Relaxed structures from a DFT study of these cases:
- the reaction Al* + NMe3(g) → Al(NMe3)* at a top Al atom (originally bonded to 3 F and 3 O) on fluorinated α-Al2O3(0001), with 10.2 F per nm²
- the reaction Al(NMe3)* + 3 F* → Al vacancy + AlF3(NMe3)(g) at a top Al atom (originally bonded to 3 F and 3 O) on fluorinated α-Al2O3(0001), with 10.2 F per nm²
- the reaction Al* + 3 F* → Al vacancy + AlF3(g) at a top Al atom (originally bonded to 3 F and 3 O) on fluorinated α-Al2O3(0001), with 10.2 F per nm²
- the reaction Al* + 3 F* + NMe3(g) → Al vacancy + AlF3(NMe3)(g) at a top Al atom (originally bonded to 3 F and 3 O) on fluorinated α-Al2O3(0001), with 10.2 F per nm²
- a top Al atom (originally bonded to 3 F and 3 O) carrying 1 NMe3 on fluorinated α-Al2O3(0001), with 10.2 F per nm²

They can include metastable forms and reference structures, such as a clean host or a free molecule. Learned potentials proposed many of the starting structures, and made any amorphous part.

A slab (Al56C3F28H9NO70), relaxed in r2SCAN+rVV10 with the first 42 atoms held:
167
Lattice="12.5758 0 0 -6.2879 10.891 0 0 0 30" pbc="T T F"
F 8.126 1.446 6.001
F 3.639 3.002 6.001
F -0.848 4.56 6
F 7.23 6.113 6.001
F 2.74 7.672 6
F -1.755 9.225 6
F 6.331 10.783 6
Al 0.031 0.167 7.603
Al 8.114 1.724 7.604
Al 3.624 3.28 7.603
Al -0.867 4.836 7.604
Al 7.217 6.391 7.604
Al 2.726 7.947 7.604
Al -1.766 9.503 7.603
F 8.436 0.029 8.319
F 3.944 1.584 8.319
F -0.547 3.14 8.318
F 7.538 4.697 8.318
F 3.046 6.253 8.318
F -1.445 7.808 8.318
F 6.639 9.364 8.318
O 11.106 0.622 8.385
O 1.325 1.072 8.357
O 6.614 2.178 8.385
O 9.409 2.628 8.357
O 2.123 3.734 8.385
O 4.918 4.184 8.357
O -2.368 5.29 8.385
O 0.427 5.74 8.357
O 5.716 6.846 8.385
O -4.065 7.295 8.357
O 1.225 8.402 8.385
O 4.02 8.852 8.357
O -3.267 9.957 8.384
O -0.472 10.407 8.357
Al 5.508 1.033 9.221
Al 1.017 2.589 9.221
Al 9.102 4.145 9.221
Al 4.61 5.701 9.221
Al 0.118 7.257 9.221
Al -4.372 8.813 9.221
Al 3.712 10.369 9.221
Al 2.661 0.469 9.542
Al 10.749 2.027 9.54
Al 6.255 3.584 9.543
Al 1.767 5.14 9.544
Al -2.73 6.691 9.545
Al 5.357 8.248 9.545
Al 0.867 9.804 9.539
O 4.288 0.106 10.469
O 6.81 0.525 10.488
O 9.61 0.905 10.465
O -0.201 1.667 10.468
O 2.323 2.081 10.488
O 5.119 2.452 10.466
O 7.881 3.222 10.468
O 10.408 3.638 10.488
O 0.629 4.012 10.468
O 3.391 4.775 10.467
O 5.917 5.19 10.491
O 8.709 5.566 10.473
O -1.1 6.332 10.471
O 1.423 6.752 10.487
O 4.223 7.122 10.465
O 6.984 7.889 10.472
O -3.068 8.302 10.487
O -0.271 8.68 10.468
O 2.487 9.453 10.456
O 5.02 9.867 10.479
O -4.762 10.234 10.471
Al 0.013 0.007 11.295
Al 8.098 1.568 11.286
Al 3.61 3.124 11.29
Al -0.881 4.678 11.295
Al 7.195 6.234 11.318
Al 2.716 7.797 11.298
Al -1.784 9.337 11.286
Al 5.376 1.029 11.812
Al 0.886 2.588 11.816
Al 8.967 4.145 11.819
Al 4.48 5.7 11.837
Al -0.002 7.245 11.822
Al -4.524 8.801 11.83
Al 3.581 10.372 11.808
O 8.354 0.144 12.644
O 11.152 0.523 12.625
O 1.102 0.929 12.646
O 3.863 1.682 12.648
O 6.663 2.065 12.628
O 9.188 2.488 12.648
O 2.169 3.623 12.633
O 4.696 4.028 12.649
O -2.32 5.179 12.631
O 2.963 6.364 12.633
O 5.775 6.73 12.63
O -1.522 7.912 12.65
O 1.273 8.29 12.631
O 3.788 8.742 12.611
O -3.223 9.843 12.632
O -0.623 3.251 12.654
O 7.463 4.803 12.668
O 0.211 5.592 12.661
O 8.288 7.151 12.661
O 6.545 9.47 12.668
O -0.696 10.266 12.661
Al 2.721 0.563 13.56
Al 10.816 2.128 13.575
Al 6.325 3.684 13.58
Al 1.873 5.246 13.6
Al -2.671 6.785 13.57
Al 5.378 8.334 13.63
Al 0.945 9.891 13.558
Al 12.454 0.007 13.883
Al 7.979 1.557 13.871
Al 3.47 3.12 13.88
Al -1.005 4.672 13.886
Al 7.017 6.219 13.934
Al 2.615 7.78 13.901
Al -1.912 9.325 13.874
O 6.878 0.411 14.746
O 2.384 1.957 14.733
O 10.454 3.534 14.735
O 1.478 6.646 14.735
F 4.175 7.388 14.652
O -3.006 8.191 14.738
F 9.537 1.014 14.796
O -0.416 1.53 14.758
F 5.06 2.489 14.764
O 7.66 3.048 14.77
F 0.54 4.115 14.843
O 3.179 4.613 14.779
O 5.957 5.046 14.768
F 8.628 5.67 14.834
O -1.327 6.18 14.766
O 6.778 7.754 14.785
F -0.35 8.784 14.807
O 2.255 9.307 14.756
O 5.069 9.796 14.764
F -4.834 10.354 14.801
O -2.232 10.829 14.78
Al 5.36 0.858 15.45
Al 0.884 2.427 15.5
Al 8.945 3.979 15.497
Al -0.023 7.085 15.488
Al -4.507 8.664 15.498
Al 3.55 10.201 15.507
Al 4.528 5.112 15.871
F 4.7 3.764 16.875
F 4.36 6.397 16.899
F 0.931 2.588 17.128
F 8.895 4.143 17.126
F -0.072 7.361 17.104
F -4.384 9.018 17.096
F 3.372 10.537 17.104
H 0.397 9.928 17.206
H -1.356 9.556 17.27
N 5.411 0.735 17.361
H 7.451 1.281 17.523
H 3.33 0.393 17.569
H 6.287 2.631 17.732
C -0.56 10.193 17.653
H 3.841 2.097 17.792
C 6.493 1.586 17.945
C 4.088 1.057 17.984
H -0.495 10.057 18.733
H 6.518 1.423 19.024
H 4.162 0.883 19.058

A slab (Al56C3F28H9NO70), relaxed in r2SCAN+rVV10 with the first 42 atoms held:
167
Lattice="12.5758 0 0 -6.2879 10.891 0 0 0 30" pbc="T T F"
F 8.126 1.446 6.001
F 3.639 3.002 6.001
F -0.848 4.56 6
F 7.23 6.113 6.001
F 2.74 7.672 6
F -1.755 9.225 6
F 6.331 10.783 6
Al 0.031 0.167 7.603
Al 8.114 1.724 7.604
Al 3.624 3.28 7.603
Al -0.867 4.836 7.604
Al 7.217 6.391 7.604
Al 2.726 7.947 7.604
Al -1.766 9.503 7.603
F 8.436 0.029 8.319
F 3.944 1.584 8.319
F -0.547 3.14 8.318
F 7.538 4.697 8.318
F 3.046 6.253 8.318
F -1.445 7.808 8.318
F 6.639 9.364 8.318
O 11.106 0.622 8.385
O 1.325 1.072 8.357
O 6.614 2.178 8.385
O 9.409 2.628 8.357
O 2.123 3.734 8.385
O 4.918 4.184 8.357
O -2.368 5.29 8.385
O 0.427 5.74 8.357
O 5.716 6.846 8.385
O -4.065 7.295 8.357
O 1.225 8.402 8.385
O 4.02 8.852 8.357
O -3.267 9.957 8.384
O -0.472 10.407 8.357
Al 5.508 1.033 9.221
Al 1.017 2.589 9.221
Al 9.102 4.145 9.221
Al 4.61 5.701 9.221
Al 0.118 7.257 9.221
Al -4.372 8.813 9.221
Al 3.712 10.369 9.221
Al 2.66 0.467 9.545
Al 10.749 2.025 9.538
Al 6.255 3.582 9.542
Al 1.765 5.139 9.541
Al -2.727 6.696 9.541
Al 5.36 8.251 9.546
Al 0.864 9.803 9.546
O 4.289 0.109 10.472
O 6.812 0.523 10.488
O 9.61 0.898 10.466
O -0.208 1.672 10.456
O 2.327 2.086 10.479
O 5.118 2.454 10.47
O 7.88 3.217 10.466
O 10.405 3.636 10.487
O 0.627 4.016 10.465
O 3.393 4.78 10.469
O 5.914 5.195 10.49
O 8.714 5.565 10.462
O -1.098 6.333 10.466
O 1.426 6.75 10.489
O 4.222 7.125 10.471
O 6.983 7.887 10.468
O -3.066 8.301 10.486
O -0.273 8.679 10.474
O 2.493 9.443 10.474
O 5.014 9.864 10.49
O -4.763 10.233 10.465
Al 0.018 0.018 11.302
Al 8.1 1.559 11.283
Al 3.606 3.121 11.288
Al -0.885 4.68 11.293
Al 7.208 6.236 11.295
Al 2.713 7.789 11.299
Al -1.79 9.342 11.311
Al 5.359 1.021 11.823
Al 0.882 2.594 11.806
Al 8.975 4.142 11.811
Al 4.485 5.704 11.821
Al -0.016 7.254 11.82
Al -4.512 8.809 11.836
Al 3.59 10.358 11.827
O 11.149 0.514 12.639
O 1.089 0.963 12.607
O 6.648 2.06 12.635
O 9.182 2.483 12.645
O -0.625 3.255 12.647
O 2.17 3.635 12.617
O 7.459 4.806 12.628
O -2.31 5.178 12.618
O 5.764 6.741 12.644
O 8.289 7.146 12.645
O 1.275 8.287 12.631
O 6.551 9.481 12.641
O -3.214 9.839 12.624
O 8.353 0.134 12.654
O 3.859 1.685 12.674
O 4.699 4.034 12.651
O 0.21 5.598 12.652
O 2.975 6.364 12.658
O -1.524 7.91 12.661
O 3.805 8.705 12.672
O -0.697 10.267 12.665
Al 6.339 3.693 13.542
Al 2.666 0.547 13.613
Al 10.819 2.123 13.569
Al 1.832 5.241 13.572
Al -2.661 6.776 13.586
Al 5.471 8.362 13.617
Al 0.921 9.892 13.566
Al 12.484 0.006 13.91
Al 7.976 1.561 13.87
Al 3.466 3.119 13.869
Al -1.011 4.661 13.885
Al 7.074 6.24 13.895
Al 2.592 7.786 13.891
Al -1.976 9.309 13.916
O 2.38 2.007 14.741
O 7.644 3.066 14.748
O 10.447 3.528 14.727
O 3.172 4.635 14.749
O 5.972 5.071 14.721
F 8.664 5.602 14.727
O 1.476 6.644 14.74
F -4.821 10.508 14.662
O 6.881 0.42 14.758
F 9.523 1.017 14.81
O -0.44 1.536 14.764
F 0.549 4.115 14.82
O -1.307 6.163 14.771
O 6.783 7.739 14.792
O -3.015 8.139 14.766
F -0.352 8.795 14.805
O 2.259 9.297 14.766
O 5.06 9.764 14.756
O -2.23 10.84 14.78
F 5.018 2.562 14.886
F 4.132 7.223 14.868
Al 5.35 0.875 15.415
Al 0.869 2.415 15.505
Al 8.944 3.966 15.509
Al 4.474 5.527 15.495
Al -0.032 7.101 15.493
Al 3.552 10.218 15.496
Al -4.418 8.171 15.901
F 8.256 6.82 16.878
F -4.383 9.507 16.897
F 0.943 2.646 17.125
F 8.885 3.901 17.142
F 4.47 5.561 17.132
F -0.042 7.435 17.099
F 3.4 10.491 17.106
N 5.319 0.975 17.322
H 3.225 0.629 17.42
H 3.702 2.353 17.429
H 7.323 1.654 17.503
H 6.099 2.948 17.465
H -1.398 9.79 17.473
H 0.345 10.199 17.473
C 3.95 1.355 17.79
C 6.327 1.949 17.833
C -0.643 10.495 17.825
H 3.939 1.361 18.881
H 6.299 1.954 18.924
H -0.649 10.503 18.916

A slab (Al56C3F28H9NO70), relaxed in r2SCAN+rVV10 with the first 42 atoms held:
167
Lattice="12.5758 0 0 -6.2879 10.891 0 0 0 30" pbc="T T F"
F 8.126 1.446 6.001
F 3.639 3.002 6.001
F -0.848 4.56 6
F 7.23 6.113 6.001
F 2.74 7.672 6
F -1.755 9.225 6
F 6.331 10.783 6
Al 0.031 0.167 7.603
Al 8.114 1.724 7.604
Al 3.624 3.28 7.603
Al -0.867 4.836 7.604
Al 7.217 6.391 7.604
Al 2.726 7.947 7.604
Al -1.766 9.503 7.603
F 8.436 0.029 8.319
F 3.944 1.584 8.319
F -0.547 3.14 8.318
F 7.538 4.697 8.318
F 3.046 6.253 8.318
F -1.445 7.808 8.318
F 6.639 9.364 8.318
O 11.106 0.622 8.385
O 1.325 1.072 8.357
O 6.614 2.178 8.385
O 9.409 2.628 8.357
O 2.123 3.734 8.385
O 4.918 4.184 8.357
O -2.368 5.29 8.385
O 0.427 5.74 8.357
O 5.716 6.846 8.385
O -4.065 7.295 8.357
O 1.225 8.402 8.385
O 4.02 8.852 8.357
O -3.267 9.957 8.384
O -0.472 10.407 8.357
Al 5.508 1.033 9.221
Al 1.017 2.589 9.221
Al 9.102 4.145 9.221
Al 4.61 5.701 9.221
Al 0.118 7.257 9.221
Al -4.372 8.813 9.221
Al 3.712 10.369 9.221
Al 2.66 0.472 9.542
Al 10.751 2.028 9.543
Al 6.252 3.581 9.546
Al 1.763 5.136 9.545
Al -2.726 6.692 9.538
Al 5.356 8.248 9.544
Al 0.869 9.806 9.54
O 4.29 0.111 10.469
O 6.814 0.527 10.489
O 9.613 0.9 10.467
O -0.203 1.663 10.466
O 2.326 2.076 10.489
O 5.115 2.454 10.475
O 7.881 3.22 10.471
O 10.405 3.641 10.487
O 0.628 4.01 10.463
O 3.391 4.778 10.472
O 5.915 5.19 10.49
O 8.712 5.567 10.466
O -1.105 6.341 10.454
O 1.428 6.756 10.478
O 4.222 7.122 10.472
O 6.983 7.886 10.469
O -3.07 8.304 10.486
O -0.27 8.686 10.465
O 2.495 9.446 10.47
O 5.016 9.861 10.489
O -4.763 10.232 10.466
Al 0.016 0.011 11.296
Al 8.105 1.565 11.287
Al 3.598 3.123 11.313
Al -0.877 4.687 11.299
Al 7.201 6.229 11.292
Al 2.71 7.785 11.296
Al -1.785 9.345 11.286
Al 5.369 1.034 11.817
Al 0.878 2.586 11.833
Al 8.984 4.138 11.82
Al 4.463 5.692 11.832
Al -0.01 7.26 11.806
Al -4.507 8.808 11.818
Al 3.586 10.365 11.82
O 11.151 0.512 12.639
O 1.097 0.921 12.644
O 6.654 2.066 12.64
O -0.635 3.253 12.634
O 2.177 3.614 12.619
O -2.32 5.182 12.633
O 0.195 5.629 12.606
O 5.76 6.731 12.639
O -1.521 7.924 12.636
O 1.276 8.301 12.62
O 6.551 9.466 12.643
O -3.211 9.849 12.618
O 8.357 0.141 12.651
O 3.871 1.683 12.685
O 9.19 2.483 12.656
O 4.695 4.032 12.66
O 7.468 4.807 12.65
O 2.956 6.357 12.667
O 8.287 7.15 12.652
O 3.802 8.705 12.657
O -0.691 10.274 12.661
Al 2.708 0.558 13.585
Al 10.857 2.134 13.608
Al 6.321 3.692 13.551
Al 1.78 5.221 13.624
Al -2.648 6.787 13.56
Al 5.43 8.345 13.577
Al 0.939 9.898 13.565
Al 12.455 0.004 13.893
Al 7.987 1.571 13.871
Al 3.404 3.101 13.921
Al -0.981 4.671 13.904
Al 7.076 6.229 13.89
Al 2.581 7.781 13.884
Al -1.911 9.323 13.87
O 10.454 3.539 14.736
F 0.578 4.277 14.652
O 5.972 5.079 14.732
O -3.014 8.187 14.713
O 5.067 9.742 14.749
F -4.811 10.277 14.722
O 6.881 0.424 14.752
F 9.528 1.017 14.817
O -0.415 1.502 14.786
O 2.364 1.926 14.771
O 7.646 3.07 14.761
O 3.175 4.633 14.764
F 8.626 5.67 14.835
O -1.332 6.199 14.758
O 1.477 6.681 14.752
F 4.142 7.228 14.844
O 6.763 7.737 14.775
F -0.343 8.797 14.793
O 2.275 9.307 14.753
O -2.226 10.815 14.789
F 5.016 2.557 14.895
Al 5.352 0.873 15.421
Al 8.953 3.979 15.494
Al 4.464 5.53 15.495
Al -0.035 7.087 15.508
Al -4.504 8.64 15.511
Al 3.564 10.218 15.497
Al 0.936 1.971 15.888
F 1.143 0.632 16.878
F 0.827 3.276 16.903
F 8.857 4.103 17.125
F 4.505 5.625 17.13
F -0.088 7.467 17.103
F -4.36 8.756 17.134
F 3.403 10.489 17.106
N 5.373 0.983 17.33
H 6.471 2.803 17.412
H 3.25 0.983 17.516
H 7.465 1.322 17.466
H 4.006 2.605 17.495
H -1.655 9.889 17.521
H 0.128 10.022 17.451
C 4.103 1.578 17.848
C 6.539 1.788 17.802
C -0.788 10.471 17.835
H 4.137 1.583 18.939
H 6.529 1.822 18.892
H -0.746 10.486 18.926

A slab (Al56C3F28H9NO70), relaxed in r2SCAN+rVV10 with the first 42 atoms held:
167
Lattice="12.5758 0 0 -6.2879 10.891 0 0 0 30" pbc="T T F"
F 8.126 1.446 6.001
F 3.639 3.002 6.001
F -0.848 4.56 6
F 7.23 6.113 6.001
F 2.74 7.672 6
F -1.755 9.225 6
F 6.331 10.783 6
Al 0.031 0.167 7.603
Al 8.114 1.724 7.604
Al 3.624 3.28 7.603
Al -0.867 4.836 7.604
Al 7.217 6.391 7.604
Al 2.726 7.947 7.604
Al -1.766 9.503 7.603
F 8.436 0.029 8.319
F 3.944 1.584 8.319
F -0.547 3.14 8.318
F 7.538 4.697 8.318
F 3.046 6.253 8.318
F -1.445 7.808 8.318
F 6.639 9.364 8.318
O 11.106 0.622 8.385
O 1.325 1.072 8.357
O 6.614 2.178 8.385
O 9.409 2.628 8.357
O 2.123 3.734 8.385
O 4.918 4.184 8.357
O -2.368 5.29 8.385
O 0.427 5.74 8.357
O 5.716 6.846 8.385
O -4.065 7.295 8.357
O 1.225 8.402 8.385
O 4.02 8.852 8.357
O -3.267 9.957 8.384
O -0.472 10.407 8.357
Al 5.508 1.033 9.221
Al 1.017 2.589 9.221
Al 9.102 4.145 9.221
Al 4.61 5.701 9.221
Al 0.118 7.257 9.221
Al -4.372 8.813 9.221
Al 3.712 10.369 9.221
Al 2.666 0.471 9.543
Al 10.744 2.024 9.546
Al 6.255 3.581 9.542
Al 1.765 5.138 9.538
Al -2.727 6.692 9.542
Al 5.359 8.25 9.539
Al 0.865 9.807 9.544
O 4.292 0.103 10.472
O 6.814 0.519 10.492
O 9.603 0.898 10.477
O -0.203 1.663 10.469
O 2.322 2.083 10.484
O 5.12 2.453 10.462
O 7.883 3.223 10.467
O 10.407 3.634 10.486
O 0.628 4.012 10.465
O 3.385 4.787 10.452
O 5.92 5.199 10.476
O 8.714 5.567 10.467
O -1.101 6.334 10.469
O 1.42 6.753 10.491
O 4.221 7.13 10.465
O 6.987 7.891 10.466
O -3.065 8.306 10.493
O -0.27 8.68 10.473
O 2.489 9.447 10.474
O 5.016 9.861 10.487
O -4.757 10.234 10.468
Al 0.017 0.007 11.29
Al 8.089 1.571 11.314
Al 3.611 3.13 11.292
Al -0.883 4.674 11.287
Al 7.201 6.231 11.29
Al 2.71 7.792 11.293
Al -1.778 9.345 11.301
Al 5.376 1.03 11.83
Al 0.894 2.579 11.82
Al 8.961 4.134 11.823
Al 4.477 5.706 11.806
Al -0.008 7.254 11.822
Al -4.499 8.811 11.818
Al 3.568 10.371 11.825
O 11.149 0.512 12.632
O 3.857 1.684 12.63
O 6.682 2.058 12.612
O -0.623 3.244 12.649
O 2.174 3.622 12.624
O 4.687 4.068 12.596
O -2.322 5.175 12.624
O 2.966 6.371 12.64
O 5.766 6.745 12.617
O 8.292 7.152 12.649
O 1.266 8.3 12.647
O 6.566 9.473 12.646
O -3.215 9.847 12.646
O 8.348 0.134 12.691
O 1.106 0.922 12.652
O 9.187 2.482 12.656
O 7.452 4.804 12.654
O 0.206 5.593 12.65
O -1.519 7.916 12.66
O 3.794 8.714 12.653
O -0.694 10.263 12.677
Al 2.758 0.573 13.598
Al 10.806 2.121 13.571
Al 6.289 3.673 13.587
Al 1.847 5.226 13.56
Al -2.663 6.784 13.567
Al 5.427 8.347 13.564
Al 0.919 9.914 13.615
Al 12.473 0.011 13.877
Al 7.921 1.556 13.925
Al 3.509 3.109 13.891
Al -1.011 4.656 13.874
Al 7.066 6.224 13.88
Al 2.582 7.785 13.884
Al -1.912 9.337 13.9
F 5.114 2.665 14.573
O 2.372 1.974 14.719
O 10.46 3.525 14.734
O 3.168 4.632 14.747
O 5.962 5.111 14.735
O 1.485 6.631 14.728
O -3.016 8.182 14.742
O 5.082 9.752 14.721
O 6.819 0.426 14.824
F 9.52 1.007 14.835
O -0.424 1.517 14.762
O 7.668 3.087 14.768
F 0.548 4.119 14.814
F 8.636 5.68 14.812
O -1.335 6.163 14.754
F 4.142 7.236 14.799
O 6.761 7.743 14.752
F -0.347 8.746 14.847
O 2.277 9.295 14.785
F -4.841 10.341 14.823
O -2.21 10.821 14.823
Al 0.879 2.425 15.501
Al 8.96 3.989 15.499
Al 4.456 5.526 15.513
Al -0.024 7.027 15.489
Al -4.527 8.647 15.491
Al 3.592 10.212 15.488
Al 5.331 0.712 15.827
F 4.645 1.96 16.712
H 0.911 9.348 16.797
H -1.691 8.922 17.046
F 0.859 2.651 17.119
F 8.941 4.201 17.12
F 4.398 5.831 17.116
F -0.045 7.154 17.122
F -4.527 8.871 17.113
F 3.645 10.437 17.11
N -0.571 10.65 17.587
C 0.745 9.975 17.662
H 1.522 10.732 17.703
C -1.679 9.686 17.818
H -2.626 10.221 17.813
H 6.439 1.496 18.573
H 0.797 9.357 18.56
C 5.695 0.719 18.735
H 4.717 1.176 18.821
H -1.544 9.19 18.782
H 5.94 0.163 19.643

A slab (Al56C3F28H9NO70), relaxed in r2SCAN+rVV10 with the first 42 atoms held:
167
Lattice="12.5758 0 0 -6.2879 10.891 0 0 0 30" pbc="T T F"
F 8.126 1.446 6.001
F 3.639 3.002 6.001
F -0.848 4.56 6
F 7.23 6.113 6.001
F 2.74 7.672 6
F -1.755 9.225 6
F 6.331 10.783 6
Al 0.031 0.167 7.603
Al 8.114 1.724 7.604
Al 3.624 3.28 7.603
Al -0.867 4.836 7.604
Al 7.217 6.391 7.604
Al 2.726 7.947 7.604
Al -1.766 9.503 7.603
F 8.436 0.029 8.319
F 3.944 1.584 8.319
F -0.547 3.14 8.318
F 7.538 4.697 8.318
F 3.046 6.253 8.318
F -1.445 7.808 8.318
F 6.639 9.364 8.318
O 11.106 0.622 8.385
O 1.325 1.072 8.357
O 6.614 2.178 8.385
O 9.409 2.628 8.357
O 2.123 3.734 8.385
O 4.918 4.184 8.357
O -2.368 5.29 8.385
O 0.427 5.74 8.357
O 5.716 6.846 8.385
O -4.065 7.295 8.357
O 1.225 8.402 8.385
O 4.02 8.852 8.357
O -3.267 9.957 8.384
O -0.472 10.407 8.357
Al 5.508 1.033 9.221
Al 1.017 2.589 9.221
Al 9.102 4.145 9.221
Al 4.61 5.701 9.221
Al 0.118 7.257 9.221
Al -4.372 8.813 9.221
Al 3.712 10.369 9.221
Al 2.671 0.476 9.541
Al 10.752 2.032 9.538
Al 6.249 3.584 9.543
Al -2.726 6.694 9.537
Al 5.358 8.247 9.539
Al 0.868 9.805 9.538
Al 1.764 5.132 9.553
O 7.876 3.23 10.449
O 4.303 0.101 10.469
O 6.818 0.516 10.486
O 9.618 0.906 10.476
O -0.204 1.669 10.473
O 2.323 2.081 10.491
O 5.125 2.451 10.471
O 10.415 3.643 10.487
O 0.619 4.008 10.487
O 3.384 4.78 10.463
O 5.913 5.2 10.469
O 8.715 5.573 10.469
O -1.108 6.336 10.47
O 1.42 6.751 10.488
O 4.219 7.128 10.466
O 6.986 7.895 10.459
O -3.061 8.304 10.48
O -0.265 8.682 10.475
O 2.499 9.442 10.466
O 5.019 9.868 10.494
O -4.749 10.242 10.471
Al 0.033 0.016 11.295
Al 8.08 1.577 11.28
Al 3.61 3.123 11.324
Al -0.895 4.69 11.318
Al 7.183 6.233 11.292
Al 2.713 7.777 11.296
Al -1.779 9.34 11.285
Al 5.387 1.038 11.841
Al 0.898 2.605 11.843
Al 8.935 4.19 11.806
Al 4.465 5.691 11.824
Al -0.004 7.236 11.822
Al -4.487 8.797 11.81
Al 3.598 10.356 11.796
O 8.39 0.142 12.638
O 11.202 0.514 12.645
O 3.875 1.667 12.636
O 6.696 2.036 12.643
O 9.163 2.54 12.586
O 4.697 4.056 12.617
O 7.423 4.81 12.626
O 0.198 5.591 12.634
O 5.766 6.743 12.608
O 8.308 7.153 12.625
O 1.285 8.295 12.628
O 6.582 9.479 12.629
O -3.181 9.838 12.606
O 1.076 0.96 12.674
O -0.635 3.2 12.719
O 2.192 3.604 12.651
O -2.306 5.123 12.678
O 2.958 6.359 12.662
O -1.507 7.902 12.663
O 3.805 8.713 12.651
O -0.666 10.272 12.703
Al 10.687 2.102 13.402
Al 2.715 0.542 13.516
Al 5.457 8.329 13.546
Al 0.971 9.893 13.518
Al 6.273 3.666 13.632
Al -2.665 6.763 13.613
Al 1.812 5.192 13.652
Al 8.045 1.617 13.895
Al 3.533 3.099 13.945
Al 7.099 6.23 13.875
Al 2.605 7.77 13.89
Al -1.871 9.303 13.877
Al 6.231 10.859 13.921
Al -0.948 4.639 13.956
F 7.023 0.395 14.709
O 9.694 1.127 14.69
O 2.494 1.911 14.738
F 5.1 2.729 14.709
O 7.683 3.134 14.724
O 5.994 5.142 14.75
F 8.688 5.675 14.675
O 1.486 6.686 14.747
O 6.797 7.764 14.719
O -2.999 8.218 14.741
O 5.089 9.71 14.704
F -2.223 10.793 14.71
F 0.595 4.271 14.755
O 3.195 4.647 14.774
O -1.317 6.181 14.782
F 4.157 7.244 14.814
F -0.331 8.818 14.845
O 2.281 9.313 14.776
O -4.784 10.476 14.848
O 10.548 3.458 14.949
O -0.322 1.353 15.274
Al 3.589 10.327 15.277
Al 4.485 5.544 15.512
Al -0.023 7.1 15.502
Al -4.526 8.752 15.455
Al 8.873 3.974 15.678
Al 1.406 1.148 15.809
Al 10.733 1.925 16.178
F 10.275 0.159 16.829
F 9.144 2.506 16.75
F 8.789 4.983 16.996
H 0.803 3.158 17.114
F 4.425 5.803 17.13
F -0.017 7.232 17.138
F -4.612 8.92 17.093
H -0.402 4.439 17.333
F 1.846 1.145 17.39
C 0.022 3.534 17.765
N -1.076 2.545 17.968
H -0.017 0.678 18.164
H 10.152 4.151 18.393
H 0.478 3.779 18.726
C -0.614 1.358 18.757
C 10.517 3.242 18.862
H 11.083 0.837 19.127
H 9.678 2.584 19.066
H -0.008 1.705 19.596
H -1.544 3.484 19.794
